Computed values

formula & case & functional & remark & C_Q (e²qQ/h) of ¹¹⁵In [MHz] \\
\hline
a-InGaZnO4 (cooling rate 270 K/ps) & In atom (bonded to 5 O at 2.07 to 2.38 Å), defect-free, quenched sample 1 & LAK on r²SCAN geometries & such values missed their lab check, which had only other elements; a learned potential made the glass & 203 \\